Calculated properties

1. Zn4TeSe3 (I-42m), (110) surface, against: ZnTe: band alignment in G0W0 (on r2SCAN's bands) IP (G0W0) 6.64 eV, electron affinity from one-shot GW 4.11 eV, ΔE_c relative to ZnTe (G0W0) -0.56 eV, G0W0 valence band offset (hole barrier) from ZnTe 0.46 eV, lower of the electron and hole barriers from ZnTe (G0W0) -0.56 eV
2. Sr4Al2O6(O2) (P21/c): r2SCAN formation energy -2.87 eV/atom
3. Co2ZnGe2 (P-3m1): r2SCAN volumetric mass density 8.27 g/cm³, E_hull (compound itself excluded from the hull) 79 meV/atom, crystal binding energy relative to isolated atoms 3.75 eV/atom, DOS at the Fermi level 0.57 per eV per atom
4. hexagonal Pd2Ge (P-62m), (10-11) surface: RPA, on RPBE's structures RPA adsorption energy of CO -0.96 eV